First-principles data

At the PBEsol level, NbAg2 (space group Immm) (on the lattice of NbPd2) shows a shear sound speed (polycrystalline) of 2.447 km/s and a Debye temperature from elastic wave velocities of 331.4 K.

According to PET-OMat-S (machine-learned potential), Fe2S3N (space group Cc) has a shear sound speed (polycrystalline) of 4.795 km/s and a Debye temperature from elastic wave velocities of 689.8 K.

At the PBEsol level, Mn6CO2 (space group P-31m) (pressurized to 10 GPa) shows a shear sound speed (polycrystalline) of 3.327 km/s and a Debye temperature from elastic wave velocities of 526.0 K.

At the r2SCAN level, Ir3Ta (space group R-3m) shows a shear sound speed (polycrystalline) of 3.150 km/s and a Debye temperature from elastic wave velocities of 423.9 K.

At the PET-MAD-S 1.6 (machine-learned potential) level, AlLiSe2 (space group Aem2) shows a shear sound speed (polycrystalline) of 2.376 km/s and a Debye temperature from elastic wave velocities of 275.7 K.

According to PBEsol, FeSb2O6 (space group P-31m) has a shear sound speed (polycrystalline) of 3.106 km/s and a Debye temperature from elastic wave velocities of 456.6 K.

According to PBEsol, NiPt8 (space group I4/mmm) has a shear sound speed (polycrystalline) of 2.014 km/s and a Debye temperature from elastic wave velocities of 276.4 K.

At the HSE06 level, NbTiSb (space group P4/nmm) shows a shear sound speed (polycrystalline) of 3.377 km/s and a Debye temperature from elastic wave velocities of 423.6 K.